DFT results

PBEsol ΔSCF on r2SCAN+rVV10 geometries gives a C atom (in a molecule with no bond to the surface; bonded to 3 F and C; one of 2 alike) of intact adsorbed hexafluoroacetylacetone (enol) on hydroxylated α-cristobalite SiO$_{2}$(101) (single silanols, 4.9 OH/nm²) (surface coverage 0.61 nm⁻²) (remark: not checked against measurements) a core-level C 1s binding-energy shift (relative to C bonded to 3 F and C in gaseous Hhfac, 1.32, 1.34, 1.35 and 1.54 Å from its heavy neighbours) of -0.01 eV.